Cu7 Ni1 in C2/m, ε_biax = +2.4% in the (001) plane, all other strains zero by PBEsol -> average nearest-neighbor distance ⟨dNN⟩ 2.528 angstrom, shortest Cu–neighbor distance in the first coordination shell 2.525 angstrom, longest Cu–neighbour distance in the first coordination sphere 2.608 angstrom
Cd3 Pt3 Sn2 in Pm by MACE-MPA-0 (machine-learned potential) (remark: doubtful: it relaxed to a cell whose proportions differ from the given one's by over 8%) -> formation energy from the elements -0.3 eV atom⁻¹
Nb1 Se2 Te2 W1 in P3m1 by rev-vdW-DF2 -> volume per atom 24 Å³/atom
ordered Ga₀.₆Al₀.₄Sb in R3m, under uniaxial strain of +1.5% in the [11̄00] direction by MACE-MPA-0 (machine-learned potential) -> strain energy per atom 1.428 meV/atom, uniaxial stress (tension positive) 1.031 GPa
Mn1 Pd2 in Pnma, under uniaxial strain of +1% in the [001] direction by PBEsol -> lattice parameter a 5.402 angstrom, lattice constant b 3.902 angstrom, c-axis lattice parameter 8.120 angstrom, ρ_calc 10.39 g/cm³, average nearest-neighbor distance ⟨dNN⟩ 2.657 angstrom, shortest Pd–neighbor distance in the first coordination shell 2.647 angstrom
ZrS2 in Fm-3m by PBEsol (remark: doubtful) -> mean density of states in a window of roughly ±0.2 eV centred on EF 0.202 states/eV per atom
Al1 Ta1 in C2/m by PBEsol -> minimum distance from Al to any other atom 2.815 angstrom
Ge4 Se1 Sn3 Te6 in Cm, -1% biaxial strain parallel to (001) by r2SCAN -> lattice parameter a 7.773 angstrom, lattice constant b 4.237 angstrom, c-axis lattice parameter 25.10 angstrom, ρ_calc 6.057 g/cm³, average nearest-neighbor distance ⟨dNN⟩ 2.847 angstrom, shortest Se–neighbor distance in the first coordination shell 2.623 angstrom